PBE run on GaSb (gallium(III) antimonide), (110) surface plane, 6.5 Å thick film finished: work function φ = 4.43 eV; vs measured: work function 4.76 eV (single crystal, (110) face, p-type)
PBEsol run on Ni3Cu3Sb2 (P-4m2), Si substituting for Sb (next to 4 Cu and 8 Ni), 25% Si finished: D(E) averaged from about 0.4 eV below to about 0.4 eV above E_F = 0.556 states/eV per atom
PET-OMAD-S (machine-learned potential) run on Y2ScInN4 (R-3m) finished: elastic stiffness constant C44 = 88.37 GPa, Poisson's ratio (Hill) = 0.248, polycrystalline P-wave velocity = 6.953 km s⁻¹, isotropic aggregate V_S = 4.023 km s⁻¹, Debye temperature from elastic constants = 564.9 K
r2SCAN run on CrNb2CN2 (Imm2) finished: a = 3.087 Å, cell parameter along the b axis = 4.358 Å, c = 9.250 Å, ρ = 7.415 g cm⁻³, mean nearest-neighbour distance = 2.147 Å, min. internuclear distance = 2.082 Å